With HSE06 on r²SCAN geometries, we obtain for a Zn atom (bonded to 4 O; 3.29 Å from the defect) at an O vacancy (charge 0; the missing O was bonded to 2 Ga and 2 Zn; nearest metals Ga at 1.5 Å, Ga at 1.6 Å, Zn at 2.5 Å, Zn at 3.3 Å and Zn at 3.6 Å) in a-InGaZnO$_4$ (low density, 5.24 g/cc) (remark: such values missed their lab check; a learned potential made the glass) a ⁶⁷Zn quadrupolar coupling constant C_Q of 42.2 MHz.
Calculations on dimethylbis(methylcyclopentadienyl)hafnium adsorbed on a full inhibitor layer of bis(dimethylamino)dimethylsilane (bound by SiMe2(NMe2)2 + H* → SiC4H12N* + C2H7N; 2.1 per nm²) on a-SiO$_2$ with a surface OH coverage of 4.1 per nm² (cell footprint 1.45 nm², gas pressure set to 10 Pa) with transition-state theory on optB88-vdW//r²SCAN+rVV10 (remark: not checked against measurements; one patch of a glass that a learned potential made; the slab has a lower form; with estimated vibrations) yield a log10(θ) at adsorption-desorption equilibrium for the intact molecule, 250 °C, reactions ignored of -3.7.